Simulation summary

alpha-quartz SiO2 in P3221, Mg on Si's site next to a vacancy of O, charge +1, spin 1/2, about C1 symmetry, nucleus: O with 1 Si at 1.57 Å and 1 Mg at 1.80 Å, 2.82 Å from the atom with the most spin by HSE06 (remark: HSE06, which gave the structure, may spread the hole too far) → ¹⁷O A-tensor eigenvalue of smallest magnitude -3.72 MHz, principal component of A(¹⁷O) with the second-largest magnitude -3.87 MHz, principal component of A(¹⁷O) with the largest absolute value -29.5 MHz, A<sub>iso</sub>^core(¹⁷O) 7.01 MHz
monoclinic HfO<sub>2</sub> in P2<sub>1</sub>/c, hafnium vacancy (V<sub>Hf</sub>), charge -1, spin 1/2, about C1 symmetry, nucleus: O with 1 O at 1.32 Å and 1 Hf at 2.73 Å, part of the defect and with the most spin by HSE06 (remark: the state is in doubt) → ¹⁷O A-tensor eigenvalue of smallest magnitude 56.3 MHz, principal component of A(¹⁷O) with the second-largest magnitude 60.1 MHz, principal component of A(¹⁷O) with the largest absolute value -273 MHz, A<sub>iso</sub>^core(¹⁷O) 92.3 MHz
theta-Al<sub>2</sub>O<sub>3</sub>, oxygen–aluminum divacancy (V<sub>O</sub>–V<sub>Al</sub>), charge +2, spin 3/2, on the Al site with 4 O at a mean 1.77 Å and the O site with 3 Al at a mean 1.83 Å, about Cs symmetry, nucleus: O with 2 Al at 1.90 to 1.91 Å, with the most spin by HSE06 (remark: the ground state is unsure) → ¹⁷O A-tensor eigenvalue of smallest magnitude 28.6 MHz, principal component of A(¹⁷O) with the second-largest magnitude 29.2 MHz, principal component of A(¹⁷O) with the largest absolute value -104 MHz, A<sub>iso</sub>^core(¹⁷O) 37.7 MHz